Relaxed structures from a DFT study of these cases:
- the reaction MgCl2(PEt3)* + PEt3(g) → MgCl2(PEt3)2* at a top Mg atom (originally bonded to 5 O) on bare MgO(100)
- the reaction MgCl2(PEt3)2* + 2 H* (on O) → Mg vacancy holding 2 H + MgCl2(PEt3)2(g) at a top Mg atom (originally bonded to 5 O) on bare MgO(100)
- the reaction Mg* + 2 HCl(g) + 2 PEt3(g) → Mg vacancy holding 2 H + MgCl2(PEt3)2(g) at a top Mg atom (originally bonded to 5 O) on bare MgO(100)
- the etch reaction MgO(s) + 2 HCl(g) + 2 PEt3(g) → MgCl2(PEt3)2(g) + H2O(g) of bulk MgO (Fm-3m)
- a top Mg atom (originally bonded to 5 O) carrying 2 Cl and 1 PEt3 (the surface has 2 H on its O atoms) on bare MgO(100)
- a top Mg atom (originally bonded to 5 O) carrying 2 Cl and 2 PEt3 (the surface has 2 H on its O atoms) on bare MgO(100)

They can include metastable forms and reference structures, such as a clean host or a free molecule. Learned potentials proposed many of the starting structures, and made any amorphous part.

A slab (C12Cl2H32Mg48O48P2), relaxed in r2SCAN+rVV10 with the first 32 atoms held:
144
Lattice="11.8655 0 0 0 11.8655 0 0 0 25" pbc="T T F"
O 1.464 1.476 6
O 4.431 1.476 6
O 7.397 1.476 6
O 10.364 1.476 6
Mg 2.948 2.96 6.04
Mg 5.915 2.96 6.04
Mg 8.881 2.96 6.04
Mg 11.847 2.96 6.04
O 1.464 4.442 6
O 4.431 4.442 6
O 7.397 4.442 6
O 10.364 4.442 6
Mg 2.948 5.926 6.04
Mg 5.915 5.926 6.04
Mg 8.881 5.926 6.04
Mg 11.847 5.926 6.04
O 1.464 7.408 6
O 4.431 7.408 6
O 7.397 7.408 6
O 10.364 7.408 6
Mg 2.948 8.892 6.04
Mg 5.915 8.892 6.04
Mg 8.881 8.892 6.04
Mg 11.847 8.892 6.04
O 1.464 10.375 6
O 4.431 10.375 6
O 7.397 10.375 6
O 10.364 10.375 6
Mg 2.948 11.859 6.04
Mg 5.915 11.859 6.04
Mg 8.881 11.859 6.04
Mg 11.847 11.859 6.04
O 8.867 0.006 8.133
Mg 1.466 1.475 8.121
Mg 7.352 1.51 8.103
Mg 10.349 1.484 8.117
O 5.905 2.95 8.059
O 8.878 2.963 8.134
O 11.842 2.959 8.114
Mg 1.474 4.438 8.123
Mg 4.467 4.398 8.104
Mg 10.364 4.455 8.105
O 2.962 5.912 8.133
O 5.92 5.924 8.13
O 8.896 5.94 8.111
O 11.854 5.935 8.11
Mg 1.465 7.407 8.106
Mg 4.438 7.395 8.117
Mg 7.41 7.409 8.103
Mg 10.368 7.412 8.106
O 2.942 8.882 8.113
O 5.916 8.888 8.113
O 8.89 8.899 8.11
O 11.848 8.893 8.113
Mg 1.462 10.371 8.111
Mg 4.429 10.377 8.121
Mg 7.391 10.385 8.123
Mg 10.361 10.373 8.104
O 2.95 11.863 8.143
O 11.836 11.852 8.111
O 5.899 0.004 8.177
Mg 4.465 1.509 8.187
O 2.96 2.945 8.178
Mg 7.363 4.407 8.178
O 7.437 1.448 10.232
O 1.404 1.453 10.218
O 10.332 1.478 10.24
Mg 11.831 2.963 10.192
Mg 8.914 3.052 10.197
O 1.458 4.466 10.2
O 4.414 4.497 10.234
O 10.402 4.459 10.233
Mg 11.852 5.927 10.188
Mg 2.903 5.964 10.203
Mg 6.005 5.963 10.188
Mg 8.916 5.96 10.186
O 1.464 7.418 10.243
O 4.437 7.377 10.234
O 7.414 7.446 10.233
O 10.376 7.421 10.237
Mg 2.957 8.87 10.184
Mg 5.92 8.877 10.187
Mg 8.882 8.895 10.189
Mg 11.843 8.888 10.186
O 4.408 10.318 10.213
O 1.443 10.359 10.235
O 7.42 10.37 10.204
O 10.371 10.371 10.239
Mg 2.891 11.803 10.213
Mg 8.919 11.81 10.198
Mg 11.826 11.859 10.172
Mg 2.826 2.932 10.315
O 7.494 4.538 10.272
Mg 5.882 11.738 10.322
O 4.327 1.377 10.526
H 6.793 2.105 10.533
H 5.054 3.844 10.55
H 8.487 1.788 12.436
Mg 4.473 1.53 12.481
H 7.212 4.918 12.521
H 1.733 9.759 12.499
H 0.486 0.597 12.609
H 4.248 9.462 12.64
H 9.049 3.455 12.739
H 4.742 5.514 12.695
Cl 2.861 3.24 12.907
Cl 6.084 11.713 12.945
H 5.8 6.894 13.048
C 8.879 2.472 13.191
H 3.388 8.033 13.254
C 5.492 5.902 13.389
C 3.583 9.095 13.425
C 2.276 9.881 13.444
H 9.854 2.095 13.505
C 6.692 4.966 13.486
C 0.759 0.448 13.659
P 2.499 11.698 13.654
P 6.257 3.22 13.876
H 11.418 10.516 13.882
H 0.812 1.462 14.065
H 7.409 5.329 14.231
H 1.624 9.52 14.245
H 10.629 0.118 14.437
C 7.907 2.561 14.361
H 4.992 6.027 14.351
H 4.124 9.188 14.369
C 11.59 11.466 14.389
H 7.737 1.564 14.779
H 8.319 3.195 15.151
H 4.422 3.761 15.298
H 0.031 11.246 15.414
C 2.97 11.771 15.448
C 5.41 3.346 15.512
H 4.059 11.665 15.477
H 2.783 2.074 15.583
H 5.237 2.314 15.838
H 2.558 10.891 15.954
C 2.533 1.183 16.16
H 1.455 1.192 16.323
H 6.297 5.17 16.305
C 6.105 4.14 16.612
H 7.058 3.695 16.9
H 3.015 1.263 17.137
H 5.479 4.177 17.505

A slab (C12Cl2H32Mg48O48P2), relaxed in r2SCAN+rVV10 with the first 32 atoms held:
144
Lattice="11.8655 0 0 0 11.8655 0 0 0 25" pbc="T T F"
O 1.464 1.476 6
O 4.431 1.476 6
O 7.397 1.476 6
O 10.364 1.476 6
Mg 2.948 2.96 6.04
Mg 5.915 2.96 6.04
Mg 8.881 2.96 6.04
Mg 11.847 2.96 6.04
O 1.464 4.442 6
O 4.431 4.442 6
O 7.397 4.442 6
O 10.364 4.442 6
Mg 2.948 5.926 6.04
Mg 5.915 5.926 6.04
Mg 8.881 5.926 6.04
Mg 11.847 5.926 6.04
O 1.464 7.408 6
O 4.431 7.408 6
O 7.397 7.408 6
O 10.364 7.408 6
Mg 2.948 8.892 6.04
Mg 5.915 8.892 6.04
Mg 8.881 8.892 6.04
Mg 11.847 8.892 6.04
O 1.464 10.375 6
O 4.431 10.375 6
O 7.397 10.375 6
O 10.364 10.375 6
Mg 2.948 11.859 6.04
Mg 5.915 11.859 6.04
Mg 8.881 11.859 6.04
Mg 11.847 11.859 6.04
O 8.868 0.007 8.133
Mg 1.465 1.477 8.12
Mg 7.353 1.509 8.103
Mg 10.349 1.484 8.117
O 5.906 2.95 8.059
O 8.878 2.963 8.133
O 11.842 2.959 8.114
Mg 1.475 4.438 8.124
Mg 4.466 4.399 8.104
Mg 10.365 4.455 8.105
O 2.963 5.913 8.135
O 5.92 5.924 8.133
O 8.895 5.94 8.113
O 11.853 5.935 8.11
Mg 1.464 7.406 8.106
Mg 4.437 7.395 8.119
Mg 7.409 7.409 8.104
Mg 10.367 7.412 8.106
O 2.941 8.882 8.113
O 5.914 8.887 8.114
O 8.89 8.898 8.111
O 11.847 8.893 8.114
Mg 1.46 10.37 8.111
Mg 4.429 10.375 8.12
Mg 7.391 10.384 8.123
Mg 10.362 10.374 8.106
O 2.952 11.863 8.139
O 11.836 11.853 8.113
O 5.898 0.004 8.177
Mg 4.465 1.51 8.18
O 2.962 2.944 8.178
Mg 7.363 4.407 8.179
Mg 11.824 0.005 10.179
O 1.408 1.453 10.213
O 7.438 1.451 10.234
O 10.33 1.481 10.241
Mg 11.835 2.965 10.193
Mg 8.916 3.051 10.195
O 1.457 4.466 10.197
O 4.415 4.495 10.23
O 10.401 4.459 10.234
Mg 11.851 5.927 10.187
Mg 2.901 5.963 10.205
Mg 6.005 5.961 10.194
Mg 8.916 5.96 10.188
O 1.46 7.416 10.24
O 4.434 7.379 10.244
O 7.413 7.445 10.235
O 10.376 7.422 10.237
Mg 2.947 8.871 10.185
Mg 5.918 8.878 10.191
Mg 8.881 8.895 10.188
Mg 11.843 8.889 10.187
O 4.404 10.317 10.211
O 1.449 10.358 10.236
O 7.421 10.368 10.198
O 10.372 10.374 10.242
Mg 2.892 11.807 10.194
Mg 8.918 11.81 10.198
Mg 2.829 2.93 10.322
O 7.495 4.535 10.275
Mg 5.881 11.737 10.32
O 4.328 1.369 10.541
H 6.788 2.107 10.523
H 5.053 3.838 10.541
H 0.849 11.171 12.334
Mg 4.473 1.509 12.504
H 8.411 1.634 12.512
H 7.322 4.704 12.523
H 3.688 9.781 12.519
H 4.889 5.413 12.628
Cl 2.856 3.242 12.884
H 9.149 3.203 12.923
H 6.011 6.759 12.941
Cl 6.097 11.646 12.91
H 0.611 0.824 13.204
C 8.849 2.226 13.318
C 5.647 5.798 13.316
H 2.185 9.258 13.301
C 0.899 11.641 13.324
C 6.798 4.812 13.481
C 3.119 9.809 13.455
H 9.76 1.721 13.645
P 2.708 11.606 13.69
P 6.256 3.115 13.934
H 10.824 10.878 13.895
H 7.518 5.17 14.224
H 5.135 5.988 14.262
H 4.194 8.131 14.265
C 11.844 10.902 14.288
H 0.294 9.866 14.434
C 7.853 2.366 14.464
C 3.952 9.155 14.553
H 4.891 9.689 14.701
H 7.615 1.38 14.869
H 8.281 2.971 15.269
H 4.417 3.805 15.281
H 11.809 11.378 15.269
H 2.684 2.156 15.46
C 5.379 3.355 15.541
H 3.419 9.113 15.503
C 2.754 11.845 15.52
H 1.121 1.408 15.701
H 3.801 11.757 15.823
H 5.149 2.35 15.911
C 2.179 1.326 15.953
H 2.216 11.025 16.004
H 6.321 5.178 16.268
C 6.085 4.171 16.617
H 7.016 3.704 16.941
H 2.276 1.453 17.033
H 5.447 4.272 17.498

A slab (C12Cl2H32Mg48O48P2), relaxed in r2SCAN+rVV10 with the first 32 atoms held:
144
Lattice="11.8655 0 0 0 11.8655 0 0 0 25" pbc="T T F"
O 1.464 1.476 6
O 4.431 1.476 6
O 7.397 1.476 6
O 10.364 1.476 6
Mg 2.948 2.96 6.04
Mg 5.915 2.96 6.04
Mg 8.881 2.96 6.04
Mg 11.847 2.96 6.04
O 1.464 4.442 6
O 4.431 4.442 6
O 7.397 4.442 6
O 10.364 4.442 6
Mg 2.948 5.926 6.04
Mg 5.915 5.926 6.04
Mg 8.881 5.926 6.04
Mg 11.847 5.926 6.04
O 1.464 7.408 6
O 4.431 7.408 6
O 7.397 7.408 6
O 10.364 7.408 6
Mg 2.948 8.892 6.04
Mg 5.915 8.892 6.04
Mg 8.881 8.892 6.04
Mg 11.847 8.892 6.04
O 1.464 10.375 6
O 4.431 10.375 6
O 7.397 10.375 6
O 10.364 10.375 6
Mg 2.948 11.859 6.04
Mg 5.915 11.859 6.04
Mg 8.881 11.859 6.04
Mg 11.847 11.859 6.04
O 8.866 0.008 8.137
Mg 1.466 1.474 8.121
Mg 7.351 1.509 8.107
Mg 10.351 1.482 8.115
O 5.904 2.95 8.06
O 8.878 2.961 8.131
O 11.842 2.959 8.113
Mg 1.474 4.438 8.121
Mg 4.465 4.4 8.1
Mg 10.366 4.455 8.103
O 2.963 5.913 8.133
O 5.92 5.924 8.129
O 8.896 5.939 8.111
O 11.853 5.935 8.11
Mg 1.466 7.407 8.106
Mg 4.439 7.395 8.118
Mg 7.41 7.41 8.103
Mg 10.367 7.412 8.106
O 2.942 8.88 8.115
O 5.915 8.887 8.115
O 8.889 8.899 8.111
O 11.848 8.892 8.114
Mg 1.462 10.37 8.111
Mg 4.43 10.377 8.123
Mg 7.39 10.386 8.126
Mg 10.36 10.374 8.105
O 2.951 11.863 8.142
O 11.836 11.852 8.11
O 5.9 0.007 8.181
Mg 4.463 1.508 8.184
O 2.96 2.944 8.177
Mg 7.362 4.408 8.175
O 1.404 1.452 10.214
O 10.334 1.479 10.24
Mg 8.92 3.046 10.182
Mg 11.835 2.964 10.191
O 1.457 4.467 10.193
O 4.419 4.491 10.231
O 10.4 4.456 10.233
Mg 11.852 5.927 10.187
Mg 2.904 5.96 10.203
Mg 6.011 5.959 10.187
Mg 8.915 5.96 10.187
O 1.464 7.416 10.242
O 4.441 7.37 10.244
O 7.416 7.445 10.23
O 10.377 7.42 10.235
Mg 2.954 8.87 10.189
Mg 5.92 8.875 10.193
Mg 8.881 8.896 10.189
Mg 11.842 8.886 10.184
O 4.406 10.316 10.206
O 1.443 10.359 10.233
O 7.42 10.371 10.207
O 10.372 10.372 10.241
Mg 2.889 11.803 10.212
Mg 8.918 11.812 10.207
Mg 11.827 11.859 10.172
O 7.446 1.456 10.254
Mg 2.827 2.93 10.313
O 7.492 4.537 10.264
Mg 5.877 11.738 10.334
O 4.321 1.379 10.536
H 5.061 3.82 10.502
H 6.792 2.104 10.55
H 7.917 3.96 12.342
Mg 4.437 1.53 12.5
H 4.01 9.521 12.507
H 1.491 9.888 12.538
H 5.112 5.179 12.637
H 0.37 0.643 12.722
H 9.78 2.451 12.946
Cl 2.814 3.251 12.879
Cl 6.012 11.669 12.933
H 8.327 1.435 12.956
H 3.111 8.082 13.051
C 3.364 9.118 13.292
C 8.813 2.288 13.433
C 7.948 3.542 13.359
C 2.099 9.955 13.446
H 6.546 5.738 13.509
C 5.641 5.128 13.594
P 2.427 11.751 13.679
C 0.722 0.582 13.758
P 6.162 3.352 13.778
H 8.356 4.329 14.006
H 0.842 1.624 14.064
H 3.959 9.11 14.208
H 1.496 9.592 14.284
H 11.377 10.709 14.271
H 4.427 6.699 14.428
H 9.018 2.012 14.468
C 11.581 11.715 14.637
H 10.631 0.386 14.654
C 4.731 5.684 14.684
H 3.827 5.082 14.787
H 3.987 11.373 15.448
C 2.966 11.765 15.447
H 3.437 2.025 15.486
H 5.781 0.983 15.622
C 6.187 3.119 15.612
H 5.235 5.726 15.651
H 0.066 11.632 15.669
H 7.478 1.364 15.783
H 5.202 3.421 15.976
H 6.91 3.823 16.04
H 2.353 11.054 16.012
C 2.92 1.28 16.093
C 6.479 1.691 16.067
H 1.893 1.628 16.213
H 3.387 1.263 17.08
H 6.397 1.616 17.153

A slab (C12Cl2H32Mg48O48P2), relaxed in r2SCAN+rVV10 with the first 32 atoms held:
144
Lattice="11.8655 0 0 0 11.8655 0 0 0 25" pbc="T T F"
O 1.464 1.476 6
O 4.431 1.476 6
O 7.397 1.476 6
O 10.364 1.476 6
Mg 2.948 2.96 6.04
Mg 5.915 2.96 6.04
Mg 8.881 2.96 6.04
Mg 11.847 2.96 6.04
O 1.464 4.442 6
O 4.431 4.442 6
O 7.397 4.442 6
O 10.364 4.442 6
Mg 2.948 5.926 6.04
Mg 5.915 5.926 6.04
Mg 8.881 5.926 6.04
Mg 11.847 5.926 6.04
O 1.464 7.408 6
O 4.431 7.408 6
O 7.397 7.408 6
O 10.364 7.408 6
Mg 2.948 8.892 6.04
Mg 5.915 8.892 6.04
Mg 8.881 8.892 6.04
Mg 11.847 8.892 6.04
O 1.464 10.375 6
O 4.431 10.375 6
O 7.397 10.375 6
O 10.364 10.375 6
Mg 2.948 11.859 6.04
Mg 5.915 11.859 6.04
Mg 8.881 11.859 6.04
Mg 11.847 11.859 6.04
O 2.954 0.003 8.144
Mg 1.473 1.466 8.121
Mg 10.363 1.456 8.099
O 5.908 2.982 8.059
O 8.885 2.971 8.131
O 11.841 2.961 8.113
Mg 1.466 4.435 8.119
Mg 4.456 4.404 8.102
Mg 7.363 4.407 8.084
Mg 10.356 4.433 8.109
O 2.954 5.919 8.138
O 5.914 5.93 8.136
O 8.867 5.911 8.135
O 11.836 5.926 8.117
Mg 1.458 7.411 8.107
Mg 4.423 7.419 8.109
Mg 7.401 7.417 8.108
Mg 10.366 7.411 8.104
O 2.939 8.886 8.113
O 5.915 8.885 8.119
O 8.89 8.874 8.112
O 11.847 8.886 8.114
Mg 1.47 10.377 8.112
Mg 4.44 10.404 8.137
Mg 7.398 10.394 8.122
Mg 10.363 10.371 8.107
O 8.9 11.845 8.107
O 11.852 11.844 8.106
O 5.907 0.015 8.17
Mg 4.473 1.521 8.208
Mg 7.358 1.511 8.191
O 2.954 2.959 8.18
O 7.535 1.431 10.245
O 1.41 1.451 10.215
O 10.41 1.452 10.224
Mg 8.959 2.841 10.186
Mg 11.83 2.946 10.185
O 1.427 4.461 10.206
O 4.406 4.554 10.234
Mg 11.836 5.919 10.191
Mg 2.866 5.973 10.205
Mg 5.906 6.042 10.178
Mg 8.939 5.961 10.181
O 1.446 7.415 10.238
O 4.412 7.408 10.246
O 7.415 7.381 10.248
O 10.37 7.404 10.239
Mg 2.949 8.898 10.181
Mg 5.915 8.944 10.199
Mg 8.883 8.896 10.189
Mg 11.842 8.89 10.185
O 7.43 10.331 10.191
O 1.454 10.353 10.244
O 4.416 10.352 10.213
O 10.379 10.358 10.239
Mg 2.919 11.812 10.238
Mg 8.9 11.824 10.198
Mg 11.842 11.85 10.178
Mg 6.007 0.028 10.318
Mg 2.789 2.914 10.31
O 10.33 4.431 10.258
O 7.379 4.484 10.266
H 6.903 3.646 10.407
O 4.311 1.443 10.489
H 4.856 3.793 10.62
Mg 4.542 1.553 12.43
H 8.009 3.708 12.468
H 5.026 5.388 12.513
H 0.602 10.884 12.544
H 3.826 9.594 12.558
H 6.757 5.816 12.659
H 0.546 1.556 12.799
Cl 2.938 3.258 12.903
H 1.491 8.638 12.931
Cl 6.062 11.644 12.891
H 8.309 2.096 13.085
C 5.805 5.741 13.195
C 8.06 3.119 13.39
H 10.967 0.782 13.479
H 5.535 6.751 13.511
C 3.288 9.734 13.502
C 0.865 11.388 13.48
P 2.707 11.5 13.471
C 0.185 0.885 13.58
H 2.734 7.656 13.688
C 2.252 8.636 13.715
H 10.089 3.71 13.837
P 6.314 3.046 13.976
C 9.111 3.707 14.324
H 4.067 9.689 14.269
H 0.533 10.728 14.286
C 5.908 4.799 14.388
H 0.39 1.367 14.539
H 8.879 4.739 14.594
H 1.741 8.729 14.674
H 4.942 4.753 14.899
H 6.639 5.172 15.112
C 3.073 0.216 15.19
H 2.761 1.264 15.233
H 9.205 3.133 15.247
H 4.166 0.215 15.263
H 6.565 0.27 15.439
H 8.131 1.048 15.467
C 6.467 2.428 15.716
C 7.133 1.071 15.908
H 5.449 2.415 16.12
H 7.009 3.196 16.277
H 2.776 10.236 16.303
H 1.375 11.31 16.315
C 2.466 11.282 16.336
H 7.233 0.852 16.973
H 2.784 11.689 17.299
